Computed values

Crystal	Space group	Method	Result
tetragonal SnPt₈	I4/mmm	r2SCAN	calculated band gap Eg 0.00 eV
tetragonal ordered W₀.₃₇₅Mo₀.₆₂₅	P4̄m2	EAM (force field)	elastic constant C44 127.8 GPa; isotropic Poisson ratio (VRH) 0.303; longitudinal acoustic velocity (polycrystalline average) 5.943 km/s; S-wave velocity of the polycrystalline material 3.160 km/s; ΘD (elastic) 418.8 K